DFT results

At the HSE06 level, SrCuGa (space group P63/mmc) shows a V/N of 24.7 Å3/atom.

According to GW (G0W0 from HSE06), BaCdAsF (space group P4/nmm, tetragonal) (uniaxially strained by +1.5% along [001], zero transverse strain) has a calculated bandgap of 2.00 eV.

According to mBEEF, TiTaFeCo (space group F-43m, cubic) has a net magnetic moment μ of 0.48 μB per atom.

At the HSE06 level, ZnCoTe2 (space group P-4m2) shows a calculated bandgap of 1.76 eV.

At the optB86b-vdW level, UNi2B2C (space group I4/mmm) shows a V/N of 10.6 Å3/atom.

According to vdW-DF3-opt2, NaPdAu3C6N6 (space group P312, trigonal) (remark: doubtful: it includes the strain energy of another functional's geometry) has a ΔE_f of 0.36 eV atom⁻¹.

According to TPSS, hcp Mg (space group P63/mmc) (+2% biaxial strain in the (0001) plane) (remark: doubtful: the k-mesh, or the interpolation on it, may be too coarse) has an E_strained − E_unstrained of 3.805 meV/atom and a ⟨σ_∥⟩ (tension positive) of 1.528 GPa.

At the HSE06 level, FePd2Zn (space group I4/mmm, tetragonal) (up-up-down-down antiferromagnetic order) shows a calculated bandgap of 0.00 eV.

At the PET-OMAD-S (machine-learned potential) level, InB2P3 (space group P6_3/m, hexagonal) (remark: doubtful: it includes the strain energy of another functional's geometry) shows a ΔE_f of 0.23 eV atom⁻¹.

At the MACE-MPA-0 (machine-learned potential) level, NbSn2S3Se3 (space group R3, rhombohedral) (remark: doubtful: it includes the strain energy of another functional's geometry) shows a ΔE_f of -0.50 eV atom⁻¹.

At the MACE-MPA-0 (machine-learned potential) level, pyrite-type palladium diselenide (+2% [010] uniaxial strain) shows an E_strained − E_unstrained of 1.183 meV/atom and a uniaxial stress (+ tensile, − compressive) of 0.844 GPa.

At the r²SCAN level, scandium oxyorthosilicate (space group Pnma, orthorhombic) (remark: doubtful) shows a directionally averaged hole effective mass (harmonic mean) of 4.645 m_e.